{"formula": "NbB2", "sg": "P6/mmm", "case": "Li_i diffusion", "xc": "RPBE on r2SCAN geometries", "remark": "not checked against measurements", "in-plane migration barrier, (001) plane [eV]": 0.42, "3D migration barrier [eV]": 1.39, "transition-state solution energy of Li, highest saddle, vs. elemental bulk Li [eV]": 6.54, "E_int − E_min, with E_int for the true interstitial and E_min for the lowest-energy form, on a host site [eV]": 0.13, "Em for the direct interstitial mechanism, solute never residing on a host site [eV]": 0.30}